Calculated properties

| formula | method | d_min(N–Ir), adsorbate N to surface Ir [Å] | N–H bond length in the adsorbate [Å] | intra-adsorbate N–N bond length [Å] |
|---|---|---|---|---|
| NH2NH_ads on iridium (100) | rev-vdW-DF2 | 2.05 | 1.03 | 1.47 |